Calculated properties

Compound, Space group, Case, Theory, Remark, Result
amorphous InGaZnO_x (In/Ga/Zn molar ratio 2/1/1), -, "Zn atom (bonded to 5 O; to 4 O without the defect; 3.49 Å from the defect) at an O vacancy (charge 0; the missing O was bonded to 1 In and 2 Ga; nearest metals Ga at 1.1 Å, Ga at 1.7 Å, In at 2.6 Å, In at 3.0 Å and Zn at 3.3 Å)", LAK on r2SCAN geometries, such values missed their lab check; a learned potential made the glass, ⁶⁷Zn NMR quadrupolar coupling parameter C_Q -31.3 MHz
monoclinic HfO2, No. 14, "Ti_Hf–Va_O complex, at the O site with 3 Hf neighbors (average distance 2.08 Å), spin moment 0 μB in the +2 charge state and 1 μB in the +1 charge state", HISS, such values missed their lab check, Franck–Condon relaxation energy in charge state +2 after a vertical transition from charge state +1 1.16 eV; Huang–Rhys factor S for relaxation in charge state +2 from the geometry of charge state +1 21; effective phonon frequency ħΩ for charge state +2 in the +2/+1 configuration coordinate diagram 51 meV; Franck–Condon relaxation energy in charge state +1 after a vertical transition from charge state +2 1.17 eV; Huang–Rhys factor S for relaxation in charge state +1 from the geometry of charge state +2 22; effective phonon frequency ħΩ for charge state +1 in the +2/+1 configuration coordinate diagram 48 meV
single Nb_Al defect 5.7 Å beneath the Al-terminated NiAl(100) surface, -, -, r2SCAN+rVV10 on rescaled rev-vdW-DF2 geometries, the same calculation in rev-vdW-DF2 missed its lab check on pure metals; the clean slab may be magnetic, substitution energy of Nb for Al relative to bulk Nb and bulk Al 1.82 eV
wurtzite AlN, P63mc, "Co on Al's site, charge +1, spin 5/2, about C3v symmetry, nucleus: Al with 4 N at 1.88 to 1.92 Å, 3.1 Å from the atom with the most spin, mean of 3 alike", PBEsol on HSE06 geometries, -, ²⁷Al nuclear quadrupole coupling constant (NQCC) 4.09 MHz; atomic spin population (Voronoi partitioning) 0.016 electrons
beta-Si3N4, No. 176, "Ti_Si–Va_N complex, at the N site with 3 Si neighbors (average distance 1.73 Å), spin moment 1 μB in the 0 charge state and 0 μB in the -1 charge state", HSE06, such values missed their lab check, Franck–Condon relaxation energy in charge state 0 after a vertical transition from charge state -1 0.84 eV; Huang–Rhys factor S for relaxation in charge state 0 from the geometry of charge state -1 17; effective phonon frequency ħΩ for charge state 0 in the 0/-1 configuration coordinate diagram 42 meV; Franck–Condon relaxation energy in charge state -1 after a vertical transition from charge state 0 0.90 eV; Huang–Rhys factor S for relaxation in charge state -1 from the geometry of charge state 0 16; effective phonon frequency ħΩ for charge state -1 in the 0/-1 configuration coordinate diagram 47 meV
nitrogen vacancy near the interface of (0001)-oriented GaN with Al2SiO5, -, "6.2 Å into the GaN from interface 2, the N face, (000-1), of GaN against Al2SiO5, total charge +1, reaction: the N vacancy + H2 → 2 H on its cations", HISS, one path at one site in one model; the H2 is bound to the site; not checked against measurements, reverse activation energy 2.12 eV
hydrogen at an interstitial site near the junction of orthorhombic-phase HfO2(100) and amorphous SiO2, -, "site 3.5 Å deep in the orthorhombic HfO2 from interface 1, bound to 1 O (charge +1) or to 3 Hf (charge -1)", HSE06, one site in one model; this method missed its lab check; includes rebonding, "1D configuration coordinate offset ΔQ, charge states +1/-1 8.1 amu^½ Å"
clean Co(0001) surface, -, "surface Co atom (bonded to 9 Co, and to W of the adsorbate; level with the adsorbate-free surface's top heavy atom) beside the adsorbed product of the step WF5* → WF4* + F* (earlier: WF6 dissociates at its bond to F), coverage = 1.19/nm2", r2SCAN ΔSCF on r2SCAN+rVV10 geometries, "its lab check passed, but had no case like this; the product may have lower forms; about the mean of a spin-split line", E_B(Co 2p3/2) − E_B(substrate Co 2p3/2) 0.41 eV; initial-state component of the Co 2p3/2 binding energy shift with respect to the substrate line 0.13 eV; Co 2p3/2 core-level shift from the substrate line (final-state part only) 0.28 eV
short-circuited TaC(111)/Pca2_1-Hf0.5Zr0.5O2(001)/TaC(111) heterostructure with each electrode terminated by its C plane, -, "8 cation planes thick, ordered alloy, rock-salt TaC strained to fit the film, single domain, polarization counted from cubic fluorite", RPBE on r2SCAN+rVV10 geometries, the same calculation in r2SCAN+rVV10 missed its lab check; an electrode reconstructed; an interface reacted; includes any change in the interface's bonding, n-type Schottky barrier for P away from the electrode relative to P toward it -0.55 eV
amorphous In-Ga-Zn oxide (In:Ga:Zn = 2:1:3), -, "H atom (neighbours Ga at 1.55 Å (which has 3 O), Zn at 1.89 Å (4 O); nearest O at 2.47 and 2.64 Å) at interstitial H (charge -1; as H on metal; nearest metals Ga at 1.6 Å, Zn at 1.9 Å, Zn at 3.1 Å, In at 3.2 Å and In at 3.3 Å)", LAK on r2SCAN geometries, "such values missed their lab check, which had only other elements; a learned potential made the glass; usually not the lowest form at this charge; includes a lasting rearrangement of the glass", ²H quadrupole coupling constant C_Q 0.097 MHz; electric field gradient asymmetry parameter 0.07
interstitial O near the interface of SiO2 on 4H-SiC(11-20), -, "1.4 Å into the 4H-SiC from interface 1, bonded to 2 Si at charge +2, bonded to 3 Si at charge -2", HSE06, one site in one model; the defect moves or rebonds away from this site; this method missed its lab check, "Fermi contact coupling of 29Si at the atom carrying the most spin, charge state -1 -523.1 MHz"
dissociation of adsorbed Si2Cl6 into 2 adsorbed SiCl3 on the Si-terminated CoSi2(111) surface precovered with 8.1 Cl per nm², -, periodic surface cell of 1.12 square nanometres, harmonic transition-state theory on r2SCAN+rVV10//rev-vdW-DF2, "the same calculation in rev-vdW-DF2 missed its lab check on clean surfaces' barriers; the surface itself rearranges; the barrier may be too high, as the path starts above the reactants' lowest state; the layer rearranges into a higher form than its reference, and a lower one may exist; only an estimate, as no saddle converged; may be too fast, as any rise to the separated fragments isn't counted; further bonds break past the saddle", log₁₀ of the forward rate constant k_f (s⁻¹) at 200 °C -53.6; log₁₀ of the forward rate constant k_f (s⁻¹) at 300 °C -42.1; log₁₀ of the forward rate constant k_f (s⁻¹) at 400 °C -34.1
stepped Rh(100) surface with a single Pd adatom at a close-packed step, -, -, r2SCAN+rVV10, the program warned about an electronic state; the slab's magnetism may be an artefact, "step attachment energy at the ascending step edge, relative to the terrace (negative if bound to the step) -0.343 eV"
Rh atom dissolved interstitially in amorphous ZrSiO4, -, "total charge -1, E_F halfway between the band edges, sample mean over cells with the metal at each cell's lowest-energy site", DD-PBE0 on r2SCAN geometries, not checked against measurements; a learned potential made the glass, formation energy with μ_Rh set to the energy of an isolated Rh atom -0.55 eV
2H-MoS2, No. 194, "O_S–Se_S complex, 2H polytype, at the measured lattice, charge 0, atom: Se with 3 Mo at 2.51 to 2.54 Å, 5 S at 3.12 to 3.23 Å and 1 O at 3.19 Å, part of the defect", HSE06 ΔSCF on r2SCAN geometries, "such values missed their lab check, which had only other elements", Se 3d binding energy minus that of selenium substituting for sulfur in charge state 0 -0.04 eV
α-cristobalite SiO2(101) slab terminated by 2.4 Me3SiO and 2.4 OH groups per nm² of surface, -, "C atom (in a molecule with no bond to the surface; bonded to 3 H and N; one of 4 alike) of intact adsorbed Hf(NEtMe)4, coverage = 0.61/nm2", r2SCAN+rVV10, one of several forms of this termination, shortest C–H bond length 1.09 Å; largest bonded C–H distance 1.10 Å; r(C-N) 1.45 Å; vertical offset Δz from the highest non-H atom of the pre-adsorption surface 3.0 Å
amorphous InGaZnO_x (In/Ga/Zn molar ratio 1/3/6), -, "O atom (bonded to 2 Ga and 1 Zn at 1.82 to 1.95 Å), undefected host, quenched structure no. 6", r2SCAN with semicore states, such values missed their lab check; a learned potential made the glass, ¹⁷O quadrupole coupling C_Q (eQV_zz/h) 4.04 MHz
a-GaZnO (Ga:Zn = 1:1), -, "Zn atom (bonded to 4 O; 3.64 Å from the defect) at interstitial H (charge -1; as H on metal; nearest metals Zn at 1.7 Å, Zn at 1.8 Å, Zn at 2.3 Å, Zn at 2.4 Å and Zn at 2.7 Å)", LAK on r2SCAN geometries, such values missed their lab check; a learned potential made the glass; usually not the lowest form at this charge; includes a lasting rearrangement of the glass, ⁶⁷Zn NMR quadrupolar coupling parameter C_Q 11.8 MHz
cubic Y2O3, No. 206, "Fe_Y, at the 8a Wyckoff position, CN = 6 (O), d_avg = 2.28 Å, Δμ_i = 0 for all exchanged species, referenced to the pure elements", r2SCAN with HSE06 band edges, not checked against measurements, formation energy with the Fermi level at midgap 6.52 eV; lowest-formation-energy charge state at midgap 0.00 e
hexagonal La2O3, -, "Sb_La, charge -1, spin 1/2, about Cs symmetry, nucleus: O with 5 La at 2.43 to 2.82 Å, 2.8 Å from the atom with the most spin", HSE06, this charge is never the stable one, isotropic ¹⁷O hyperfine constant A_iso -20.6 MHz; anisotropic ¹⁷O hyperfine coupling constant b (A∥ = a + 2b) -7.37 MHz; atomic spin population (Voronoi partitioning) 0.064 electrons; s-orbital spin population in the atom's PAW sphere 0.003 electrons; N_p↑ − N_p↓ in the atom's PAW sphere 0.036 electrons
Si(111) surface with each topmost Si atom bonded to one Cl atom, -, "etch step (*Si)3SiCl + NH3(g) → (*Si)3Si(NH2) + HCl(g) (NH3 replacing Cl), lateral cell size: 1.15 nm²", RPBE//r2SCAN+rVV10, not checked against measurements, energy change on adsorption of the intact reactant (negative if bound) 0.04 eV; relative energy of the separated products (separated reactants = 0) 0.38 eV; ΔE (separated reactants → adsorbed products) 0.38 eV; desorption energy E_des of the volatile product -0.01 eV
"step Si3H8* → SiH3SiHSiH3* + H* on O-precovered CsCl-type RuSi(110) (Ru/Si termination, 12.3 O nm⁻²)", -, periodic surface cell of 0.97 square nanometres, RPBE//rev-vdW-DF2, not checked against measurements; the surface itself rearranges; the layer rearranges into a lower form than its reference; an adsorbed state may be short-lived; it may split as it lands; the layer has a lower arrangement that the search missed; the search may have missed a lower arrangement of the layer; may include a further rebuilding of the surface, "reaction energy relative to isolated adsorbed species, without coadsorbate interactions 0.02 eV"
hexagonal Ta2AlC, No. 194, "vacancy-mediated migration of Mn, on the Al sublattice, in a pair with one Al vacancy", PBEsol on r2SCAN geometries, not checked against measurements, "E_b(solute–vacancy), with E_b > 0 for attraction -0.10 eV"
single H_Al defect 2.8 Å beneath the Al-terminated RuAl(100) surface, -, "vacancy formation included, H at the side of the vacancy", rev-vdW-DF2, this method missed its lab check on pure metals, "energy to substitute H for Al, with H from ½ H2(g) and Al returned to Al(s) 3.76 eV; E_segr from a like site at 5.8 Å depth to this site (negative if exothermic) -0.21 eV"
hexagonal Ti5Si3, No. 193, "solute V atoms, chemical potentials bounded by the elemental phases or spontaneous vacancy formation, competing compounds not considered", PBEsol on r2SCAN geometries, the same calculation in r2SCAN missed its lab check, "equilibrium activation energy for diffusion by the Ti vacancy mechanism, relative to its most stable site (Ti-rich limit) 6.06 eV; activation energy for Ti-vacancy-mediated diffusion at equilibrium under Si-rich conditions, referenced to the most stable site 4.72 eV"
C2H4 adsorbed on Al/Rh-terminated RhAl(110) precovered with 4.0 Al(CH3) per nm², -, 1.01 nm² cell, r2SCAN+rVV10//rev-vdW-DF2, the same calculation in rev-vdW-DF2 missed its lab check on clean surfaces; the layer rearranges into a lower form than its reference, adsorption energy (negative values indicate binding) -1.21 eV; weakening of adsorption relative to the clean surface (positive if weaker) 0.07 eV
wurtzite GaN, P63mc, "Sn on Ga's site next to interstitial H, in its lowest form at each charge", HSE06, the pair may not be bound; not checked against measurements, "Fermi level above E_V at which the stable charge state changes between +2 and 0, for a hydrostatic volume change of -1.5% 2.090 eV; Fermi level above E_V at which the stable charge state changes between +2 and 0, for a hydrostatic volume change of +1.5% 2.123 eV; Fermi level above E_V at which the stable charge state changes between +2 and 0, with -2% biaxial strain in the (001) plane 1.993 eV; Fermi level above E_V at which the stable charge state changes between +2 and 0, with +2% biaxial strain in the (001) plane 2.087 eV; CTL (+2/0) from the valence band edge at -1% strain, [100] uniaxial loading, most favourable orientation 2.059 eV; CTL (+2/0) from the valence band edge at +1% strain, [100] uniaxial loading, most favourable orientation 2.100 eV"
hydrolytic Si–Br bond cleavage by aqueous acid (H3O⁺) in the Si(SiH3)3–Br cluster model of halogen-etched Si, -, "associative pathway, 3 additional explicit waters, etchant concentration 1 mol/L", LC-ωPBE-D3(BJ)/SMD//B3LYP-D4, "this method missed its lab check; the change with temperature is unreliable; rough, as its top isn't a saddle; probably too high, as the hydronium must stay beside the bond", "log10 k (Eyring, per bond, k in s⁻¹, 80 °C, 1 M etchant) -1.8; log10 k (Eyring, per bond, k in s⁻¹, 160 °C, 1 M etchant) -1.0"
MgO, Fm-3m, "Ti on Mg's site next to a vacancy of O, charge 0, spin 1, about C4v symmetry, nucleus: Ti with 5 O at 2.14 to 2.27 Å, part of the defect and with the most spin", HSE06, not checked against measurements, quadrupole coupling constant eQV_zz/h for titanium-47 -30.3 MHz; asymmetry parameter η 0.00
gas-phase proton-transfer reaction HfI4 + PH3 → Hf(PH2)I3 + HI, -, -, ωB97X-D3(BJ), -, activation entropy at 298 K and 1 bar relative to the separated reactants on the singlet surface -131.4 J/(mol K); zero-point energy correction to the activation enthalpy from separated reactants (singlet pathway) -3.9 kJ mol⁻¹
a-GaZnO (Ga:Zn = 2:1), -, "O atom (bonded to 2 Ga and 1 Zn; 2.99 Å from the defect) at an O vacancy (charge 0; the missing O was bonded to 3 Ga; nearest metals Ga at 1.5 Å, Ga at 1.9 Å, Ga at 2.2 Å, Ga at 3.1 Å and Zn at 3.4 Å)", r2SCAN, such values missed their lab check; a learned potential made the glass; includes a lasting rearrangement of the glass, ¹⁷O quadrupole coupling C_Q (eQV_zz/h) 5.85 MHz; electric field gradient asymmetry parameter 0.42
a bilayer of GaSe-type Ga2SeTe (Se-Ga-Ga-Te from the bottom) on SnSe2 in AbC BccB stacking, -, "sites lettered from the bottom, anions in capitals, strained to a common lattice", optB86b-vdW, "not checked against measurements; rough, as the gap is nearly or fully closed", electrostatic potential step Δφ across the slab (vacuum above minus below) 518.4 mV; interlayer shear mode (SM) frequency for rigid layers 13.4 1/cm; out-of-plane rigid-layer mode frequency 25.3 1/cm